Simulation summary

α-cristobalite SiO₂(101) surface with 4.9 single silanol groups per nm², band of the C-C stretch of CH bonded to two C and Hf (the higher in wavenumber of 2 such; 2 modes per cell) at the reacting site before the step O-Hf(C5H5)(OH)2* + H2O → O-Hf(OH)3* + CpH (earlier: HfCp(NMe2)3 binds at O-H and loses NMe2 as HNMe2, then H2O replaces the grafted group's NMe2 with OH, releasing HNMe2 (twice)), 1.6 nm² cell
functional: DFT-PBEsol
mean length of the stretching bonds: 1.420 Å

clean Mo(110), band of the C-H stretch of CH3 bonded to N (the lower in wavenumber of 2 such; 2 modes per cell) at the reacting site before the step NMe2* → MeN=CH2* + H* (earlier: NMe2 is adsorbed alone), 1.1 nm² cell
functional: r2SCAN+rVV10
mean length of the stretching bonds: 1.105 Å
Cartesian force constant between the bond's two atoms (along the bond): 25.7 eV/Å²

(101̄0)-oriented β-Si₃N₄ with 4.5 NH₂ and 4.5 NH surface species per nm², band of the antisymmetric N-H stretch of hydrogen-bonded NH2 bonded to Si (4 modes per cell) at the reacting site before the step N-H* + Hf(NMe2)4 → N-Hf(NMe2)3* + HNMe2, 1.3 nm² cell
functional: DFT-PBEsol
mean length of the stretching bonds: 1.027 Å

Si(100)-(2×1):H,OH (one of each per dimer, OH at the same end of every dimer in a row), band of the symmetric Si-O stretch of O bonded to two Si (mixed with the symmetric Si-C stretch of CH3 bonded to Si; one mode per cell) at the reacting site after the step O-H* + SiMe3(NMe2) → O-SiMe3* + HNMe2, 1.2 nm² cell
functional: r2SCAN+rVV10
remark: the product may have lower forms
mean length of the stretching bonds: 1.652 Å
Cartesian force constant between the bond's two atoms (along the bond): 22.3 eV/Å²
share of the named motion in the band: 57 %

hydroxylated monoclinic HfO2(-111), with 2.3 terminal OH and 2.3 bridging OH per nm², band of the O-H stretch of hydrogen-bonded OH bonded to three Hf (one mode per cell) at the reacting site after the step O-H* + O-MoO2Cl* → (O)2MoO2* + HCl (earlier: MoO2Cl2 binds at O-H and loses Cl as HCl), 1.3 nm² cell
functional: r2SCAN+rVV10
remark: other bonds also changed, which the equation doesn't show; the product may have lower forms
mean length of the stretching bonds: 0.973 Å
Cartesian force constant between the bond's two atoms (along the bond): 44.6 eV/Å²
hydrogen-bond length from H to O: 2.03 Å

clean Ru(0001), band of the C-H stretch of CH3 bonded to N (the highest in wavenumber of 3 such; 2 modes per cell) at the reacting site after the step SiMe3* → SiMe2* + Me* (earlier: SiMe3(NMe2) dissociates at its bond to NMe2), 1.0 nm² cell
functional: rev-vdW-DF2
remark: the product may have lower forms
mean length of the stretching bonds: 1.109 Å

hydroxylated (0001) surface of α-Al₂O₃ at a bridging OH coverage of 15.3 nm⁻², band of the Al-O stretch of OH bonded to two Al and Mo (mixed with the Al-O stretch of O bonded to two Al and Mo; one mode per cell) at the reacting site after the step O-H* + O-MoF5* → (O)2MoF4* + HF (earlier: MoF6 binds at O-H and loses F as HF), 1.4 nm² cell
functional: DFT-PBEsol
remark: the product may have lower forms
mean length of the stretching bonds: 1.844 Å